Computed values

When the ligand substitution [Hf(OH)2(H2O)6]²⁺ + C4H6O6 ⇄ [Hf(C4H4O6)(H2O)6]²⁺ + 2 H2O in aqueous medium (ligand, in any protonation state: L-tartrate) is calculated with ωB97M-V/SMD//B3LYP-D4 with 12 explicit outer waters (remark: not checked against measurements, and ωB97M-V/SMD's mean absolute error on binding constants is 1.8 log units), the log10 of the equilibrium constant at 25 °C is 8.7 and the standard Gibbs energy of reaction at 25 °C is -49.4 kJ/mol.

When the formation of [SnCl2(OH)4]²⁻ from [SnCl(OH)5]²⁻, Cl⁻ and H⁺ in aqueous solution with release of H2O is calculated with ωB97M-V/SMD//B3LYP-D4 with 12 explicit outer waters (remark: not checked against measurements, and ωB97M-V/SMD's mean absolute error on binding constants is 1.8 log units), the log10 of the equilibrium constant at 25 °C is 3.3 and the standard Gibbs energy of reaction at 25 °C is -18.7 kJ/mol.

When the exchange reaction H4SiO4 + [SiO(OH)3]⁻ ⇌ H2O + [Si(H2SiO4)(OH)3]⁻ in aq. solution (ligand, in any protonation state: silicate) is calculated with r2SCAN-D4/SMD//B3LYP-D4 with 12 explicit outer waters (remark: not checked against measurements, and ωB97M-V/SMD's mean absolute error on binding constants is 1.8 log units), the log10 of the equilibrium constant at 25 °C is 1.8.

When the exchange reaction C6H6O2 + [VO2(OH)2]⁻ ⇌ H2O + [VO2(C6H5O2)(OH)]⁻ in aq. solution (ligand, in any protonation state: catecholate) is calculated with ωB97M-V/SMD//B3LYP-D4 with no outer waters (remark: not checked against measurements, and ωB97M-V/SMD's mean absolute error on binding constants is 8.1 log units), the log10 of the equilibrium constant at 25 °C is 0.0 and the standard Gibbs energy of reaction at 25 °C is 0.1 kJ/mol.

We ran ωB97M-V/C-PCM//B3LYP-D4 with no outer waters on the aqueous equilibrium [TaO(OH)3(H2O)2] + C7H6O2 ⇌ [Ta(C7H5O2)(OH)4(H2O)] + H2O (ligand, in any protonation state: benzoate) (remark: not checked against measurements, and ωB97M-V/SMD's mean absolute error on binding constants is 8.1 log units) and found that its log10 of the equilibrium constant at 25 °C is 7.2.

We ran PBE0-D3(BJ)/SMD//B3LYP-D4 with no outer waters on the complexation of aqueous Ti(OH)4(H2O)2 by C6H8O7 to form Ti(C6H5O7)(OH)(H2O)2 plus 3 H2O (ligand, in any protonation state: citrate) (remark: not checked against measurements, and ωB97M-V/SMD's mean absolute error on binding constants is 8.1 log units) and found that its log10 of the equilibrium constant at 25 °C is 14.2.

We ran ωB97M-V/SMD//B3LYP-D4 with 12 explicit outer waters on the aqueous equilibrium [Zr(OH)2(H2O)6]²⁺ + H4SiO4 ⇌ [Zr(H3SiO4)(OH)(H2O)6]²⁺ + H2O (ligand, in any protonation state: silicate) (remark: not checked against measurements, and ωB97M-V/SMD's mean absolute error on binding constants is 1.8 log units) and found that its log10 of the equilibrium constant at 25 °C is 3.5 and its standard Gibbs energy of reaction at 25 °C is -19.8 kJ/mol.

We ran PBE0-D3(BJ)/SMD//B3LYP-D4 with no outer waters on the complexation reaction [MoO4]²⁻ + C4H6O6 = [MoO2(C4H3O6)(OH)(H2O)]²⁻ in water (ligand, in any protonation state: L-tartrate) (remark: not checked against measurements, and ωB97M-V/SMD's mean absolute error on binding constants is 8.1 log units) and found that its log10 of the equilibrium constant at 25 °C is 9.2.

When the reaction [Hf(OH)4(H2O)2] + HF ⇌ [HfF(OH)3(H2O)3] in aqueous solution is calculated with PBE0-D3(BJ)/SMD//B3LYP-D4 with 12 explicit outer waters (remark: not checked against measurements, and ωB97M-V/SMD's mean absolute error on binding constants is 1.8 log units), the log10 of the equilibrium constant at 25 °C is 5.4.

When the aqueous equilibrium [NbO(OH)3(H2O)2] + C5H8O2 ⇌ [NbO(C5H7O2)(OH)2(H2O)] + 2 H2O (ligand, in any protonation state: acetylacetonate) is calculated with ωB97M-V/SMD//B3LYP-D4 with 12 explicit outer waters (remark: not checked against measurements, and ωB97M-V/SMD's mean absolute error on binding constants is 1.8 log units), the log10 of the equilibrium constant at 25 °C is 6.4 and the standard Gibbs energy of reaction at 25 °C is -36.5 kJ/mol.

When the aqueous equilibrium [Hf(OH)4(H2O)2] + C2H5NO2 ⇌ [Hf(C2H5NO2)(OH)4(H2O)] + H2O (ligand, in any protonation state: glycinate) is calculated with r2SCAN-D4/SMD//B3LYP-D4 with no outer waters (remark: not checked against measurements, and ωB97M-V/SMD's mean absolute error on binding constants is 8.1 log units), the log10 of the equilibrium constant at 25 °C is 3.8.

We ran ωB97M-V/SMD//B3LYP-D4 with 12 explicit outer waters on the exchange reaction HF + [GeF4(OH)(H2O)]⁻ ⇌ H2O + [GeF5(H2O)]⁻ in aq. solution (remark: not checked against measurements, and ωB97M-V/SMD's mean absolute error on binding constants is 1.8 log units) and found that its log10 of the equilibrium constant at 25 °C is 4.0 and its standard Gibbs energy of reaction at 25 °C is -22.9 kJ/mol.

We ran r2SCAN-D4/SMD//B3LYP-D4 with no outer waters and a literature proton hydration energy on the aqueous equilibrium [VO(OH)3] + Cl⁻ + H2O + H⁺ ⇌ [VO2Cl(H2O)3] (remark: not checked against measurements, and ωB97M-V/SMD's mean absolute error on binding constants is 8.1 log units) and found that its log10 of the equilibrium constant at 25 °C is -0.3.

We ran LC-ωPBE-D3(BJ)/SMD//B3LYP-D4 with no outer waters and a literature proton hydration energy on the aqueous equilibrium [ZrCl(OH)(H2O)6]²⁺ + Cl⁻ + H⁺ ⇌ [ZrCl2(H2O)6]²⁺ + H2O (remark: not checked against measurements, and ωB97M-V/SMD's mean absolute error on binding constants is 8.1 log units) and found that its log10 of the equilibrium constant at 25 °C is 3.4.

We ran ωB97M-V/SMD//B3LYP-D4 with no outer waters on [SiO2(OH)2]²⁻(aq) + C6H8O7(aq) ⇌ [Si(C6H5O7)(OH)3]²⁻(aq) + H2O (ligand, in any protonation state: citrate) (remark: not checked against measurements, and ωB97M-V/SMD's mean absolute error on binding constants is 8.1 log units) and found that its log10 of the equilibrium constant at 25 °C is 27.7 and its standard Gibbs energy of reaction at 25 °C is -157.8 kJ/mol.

When [WO2(C2H3O2)(OH)3]²⁻(aq) + C2H4O2(aq) ⇌ [WO2(C2H3O2)2(OH)2]²⁻(aq) + H2O (ligand, in any protonation state: acetate) is calculated with DLPNO-CCSD(T)/CBS//B3LYP-D4 plus ωB97M-V/SMD solvation with no outer waters (remark: not checked against measurements, and ωB97M-V/SMD's mean absolute error on binding constants is 8.1 log units), the log10 of the equilibrium constant at 25 °C is 3.6.